Simulation summary

Formula & Space group & System & Functional & Remark & Result \\
\hline
pristine surface of amorphous Al$_2$O$_3$ & - & surface Al atom (bonded to 4 O; 2.4 Å below the adsorbate-free surface's top heavy atom) beside reacted SiCl4 (split into Cl2Si (on O) and 2 × Cl (on Al)), coverage 0.90 per nm² & r2SCAN+rVV10 & one small patch, and a learned potential made the glass; other products may be lower & min. Al-O bond distance 1.74 Å; largest bond length d(Al–O) 1.81 Å \\
LaSi$_2$ & #141 & Si$_{\mathrm{i}}$ & DFT (PBEsol) & not checked against measurements & defect formation energy (effective), E$_f$^eff, for the on-stoichiometry crystal at 300 °C 2.29 eV \\
the reaction MoH2(cyclo[CCHCHCHCH])(Cp)* → MoH2(Cp)* + cyclo[CCHCHCHCH]* on Mo(321) & - & - & r2SCAN+rVV10//rev-vdW-DF2 & the same calculation in rev-vdW-DF2 missed its lab check & forward activation barrier from the adsorbed reactant 0.46 eV \\
aluminum at the Σ5 [001](210) symmetrical tilt grain boundary in fcc iridium & - & substituting for Ir, 6.05 solute atoms per nm² & r2SCAN + Landauer transport & this method missed its lab check on pure metals' clean boundaries; may not be converged & solute-induced increase in specific grain boundary resistance 0.624 fΩ m²; resistance–area product (RA) 1.08 fΩ m²; ⟨R⟩, average electron reflection probability 68.9 %; Landauer–Büttiker conductance per unit area 0.6380 ×10¹⁵ S/m² \\
gas-phase reaction Cu(dmap)2 + H → Cu(CH$_3$N(CH$_3$)CHCH(CH$_3$)O)(dmap) + H$_2$ & - & dmap: 1-dimethylamino-2-propoxide & PW6B95-D3(BJ)//ωB97X-D3(BJ) & the same calculation in ωB97M-V missed its lab check on transition metals' reaction enthalpies & ΔH$_{rxn}$ at 298 K -89.0 kJ mol⁻¹ \\
the reaction COH* → CO* + H* on Ru/Si-terminated CsCl-type RuSi(110) & - & - & harmonic transition-state theory on optB88-vdW//rev-vdW-DF2 & the same calculation in rev-vdW-DF2 missed its lab check on barriers & log10 of the forward rate constant in s⁻¹ at 200 °C 6.8; log10 of the forward rate constant in s⁻¹ at 300 °C 7.9; log10 of the forward rate constant in s⁻¹ at 400 °C 8.7; log10 of the backward rate constant in site⁻¹ s⁻¹ at 300 °C and unit coverages -5.4 \\
chlorinated rutile TiO2(110), with 2.6 terminal Cl and 2.6 bridging Cl per nm² & - & surface Cl atom (bonded to Ti; level with the surface's top heavy atom; one of 3 alike) & HSE06 ΔSCF on r2SCAN+rVV10 geometries & its lab check passed, but had no case like this & Cl 2p3/2 XPS binding energy on the vacuum scale with single-line experimental calibration 204.22 eV \\
clean Ru(0001) surface versus an a-SiO$_2$ surface with 4.1 OH groups per nm² & - & initial uptake of tricarbonyl(trimethylenemethane)ruthenium after the inhibitor iodoethane (100 Pa; a layer with a one-molecule gap in each cell wherever it stays), precursor at 10 Pa & transition-state theory on rev-vdW-DF2//r2SCAN+rVV10 (no better than guessing on published processes) & this method missed its lab check on sticking probabilities; first steps on ideal surfaces, not a film's selectivity; one patch of a glass that a learned potential made; the limits are for a further step that takes 1 s or no time; the reference surface relaxed to a lower form; the slab has a lower form; this approach missed its lab check on selectivity; uptake on Ru(0001) may be too high & lower bound on log10(r$_{uptake}$ on Ru(0001) / r$_{uptake}$ on SiO$_2$) at 250 °C 7.9; lower bound on log10(r$_{uptake}$ on Ru(0001) / r$_{uptake}$ on SiO$_2$) at 350 °C 7.5; upper limit of log10(R_Ru(0001)/R_SiO$_2$) for uptake at 250 °C 10.3; upper limit of log10(R_Ru(0001)/R_SiO$_2$) for uptake at 350 °C 11.6 \\
removal of one chlorine atom from an isolated VO$_2$Cl molecule to leave VO$_2$ & - & - & ωB97M-V//ωB97X-D3(BJ) & not checked against measurements; unsure, as CCSD(T) disagrees & energy required to break the bond at T = 0 K 4.11 eV \\
near-interface C dangling bond with three Si back-bonds at SiO$_2$/4H-SiC(11$\bar{2}$0) & - & 0.9 Å into the 4H-SiC from interface 2 & HISS & one site in one model; the same calculation in HSE06 failed its lab check & thermodynamic transition level ε(0/-1) relative to the 4H-SiC valence band maximum 2.40 eV \\
interstitial hydrogen near the interface between amorphous HfO$_2$ and the underlying amorphous Al$_2$O$_3$ & - & 4.6 Å into the amorphous Al2O3 from interface 2, bonded to 1 O at charge +1, bonded to 2 Al at charge -1 & hybrid DFT (HSE06) & one site in one model; this method missed its lab check & (+1/-1) charge transition level above the VBM of amorphous HfO$_2$ 3.75 eV; depth of the (+1/-1) defect level below the conduction band edge of amorphous HfO$_2$ 1.80 eV; (+1/-1) charge transition level above the VBM of amorphous Al$_2$O$_3$ 3.69 eV; depth of the (+1/-1) defect level below the conduction band edge of amorphous Al$_2$O$_3$ 1.75 eV \\
substitutional B on Si sites at the (131) twin boundary of C54-TiSi$_2$ & - & one solute atom per 0.73 nm², with a the shortest axis and c the longest & RPBE & not checked against measurements & free-surface minus interface segregation energy per solute atom (Rice-Wang, negative = embrittling), with the solute at its as-cleaved surface site 0.05 eV \\
hydrogen-terminated Ge(001)-2×1 surface & - & reaction SiH4(g) + H* → SiH3* + H2(g) (exchange with a surface group; the molecule's Si atom gives one of its own H atoms to the leaving group, and takes the surface's) at a surface Ge atom, 2.56 nm² cell & transition-state theory on ωB97M-V//r2SCAN+rVV10 & not checked against measurements & common logarithm of the barrier-crossing frequency per free site, in s⁻¹, from the gas at 1 Torr and 300 °C -14.7; common logarithm of the barrier-crossing frequency per free site, in s⁻¹, from the gas at 1 Torr and 400 °C -11.7; common logarithm of the barrier-crossing frequency per free site, in s⁻¹, from the gas at 1 Torr and 500 °C -9.4; log10(k/s⁻¹) from the adsorbed state at 300 °C -7.9; log10(k/s⁻¹) from the adsorbed state at 400 °C -4.6; log10(k/s⁻¹) from the adsorbed state at 500 °C -2.2 \\
a 4-layer stack of GaS in AbbA BccB AbbA BccB stacking & - & sites lettered from the bottom, anions in capitals & DFT-LDA & not checked against measurements & VBM relative to the vacuum level above -5.811 eV; CB edge position vs. top vacuum level -4.196 eV \\
pristine RuAl (110) facet & - & C atom (in C8H12Pt; bonded to H and 2 C, and to Ru of the surface; C-C 1.46 to 1.47 Å, C-surface Ru 2.16 Å) of reacted Pt(MeCp)Me3 (split into C8H12Pt (on Al and Ru), CH3 (on Al and Ru) and H (on Ru)), coverage 1.00 per nm² & r2SCAN on r2SCAN+rVV10 geometries & other products may be lower & initial-state Bader charge of C (no core hole) -0.30 e; q$_{Bader}$(C) with the core hole (hole charge included) -1.15 e; number of electrons gained by the adsorbate on core-hole formation from Bader analysis, which overestimates the charge transfer 0.88 \\
gaseous BMe2Br & - & name: bromodimethylborane & r2SCAN-D4//ωB97X-D3(BJ) & this method's mean absolute error is over its lab check's limit & vertical ionization energy 9.94 eV \\
(110) surface of silicon with every outermost atom terminated by a single hydrogen atom & - & etch step (*Si)(*SiH)2SiH + H2(g) → (*Si)(*SiH)SiH2 + *SiH2 (H2 breaking the Si-Si chain bond), 1.25 nm² cell & rev-vdW-DF2//r2SCAN+rVV10 & not checked against measurements & ΔE$_{ads}$ prior to reaction (< 0 when bound) -0.04 eV; energy change on forming the product from the separated reactants 0.86 eV \\
α-quartz SiO2 & P3221 & C on Si's site next to interstitial H, charge -1, C1 symmetry, local vibrational mode: the 3rd highest of 6, a bend or wag of H across its bond to C & HSE06 at r2SCAN's lattice & - & harmonic vibrational frequency 1468 1/cm \\
TiAl & P4/mmm & N migration by the interstitial mechanism, at the highest saddle for diffusion within the (001) plane, N next to 2 Al and 2 Ti & DFT (r2SCAN) & run without spin, though r2SCAN would give the crystal moments & energy ħω of the lower of the two N modes transverse to the diffusion path (frozen lattice) 51 meV; upper local-mode energy ħω_⊥ of nitrogen transverse to the path (frozen host) 85 meV \\
a single Cu adatom on Cu(100) with Ag in a quarter of its top layer & - & - & DFT (PBEsol) & not checked against measurements; the added element's arrangement is assumed & hopping diffusion barrier E$_{hop}$ along the lowest-barrier direction 0.663 eV; activation energy for adatom exchange with a surface atom 0.595 eV \\
Hf$_{0.5}$Zr$_{0.5}$O$_2$ (Pca2₁) doped with Ti at 6.25% of the cation sublattice & - & (111) film at +3% biaxial strain, one quasi-random Hf15Zr15Ti2O64 cell, uniform polarization reversal with the polar and spacer layers swapping roles & DFT-LDA & the same calculation in r2SCAN+rVV10 missed its lab check; another path to the same state is lower; real films switch at far lower fields & theoretical intrinsic coercivity from the steepest slope of the polarization-reversal path, forward 14.3 MV/cm; E$_c$ (intrinsic, max. path slope, backward) 14.3 MV/cm \\
gaseous Htfac & - & name: trifluoroacetylacetone (enol) & r2SCAN-D4//ωB97X-D3(BJ) & this method's mean absolute error is over its lab check's limit & vertical ionization energy 9.78 eV; electron affinity E(optimized neutral) − E(optimized anion) 0.95 eV \\
β-Si$_3$N$_4$(0001) surface terminated with 6.0 OH nm⁻² and 6.0 NH nm⁻² & - & reaction O-H* + RuCpEt(CO)2 → O-Ru(C5H5)(CO)2* + C2H6 (RuCpEt(CO)2 = dicarbonyl(cyclopentadienyl)(ethyl)ruthenium), 1.50 nm² cell, gas at 10 Pa & transition-state theory on optB88-vdW//r2SCAN+rVV10 & r2SCAN+rVV10 missed its lab check on sticking probabilities; the slab has a lower form & log10(net TOF / s⁻¹) at 150 °C, without competing reactions -6.5; log10(net TOF / s⁻¹) at 250 °C, without competing reactions -5.5; log10(net TOF / s⁻¹) at 350 °C, without competing reactions -4.8; log10(net TOF / s⁻¹) at 450 °C, without competing reactions -4.2 \\
removal of one chlorine atom from an isolated C$_2$F$_5$Cl molecule to leave C$_2$F$_5$ & - & parent molecule: chloropentafluoroethane & B2GP-PLYP-D3(BJ)//ωB97X-D3(BJ) & not checked against measurements & energy required to break the bond at T = 0 K 3.49 eV \\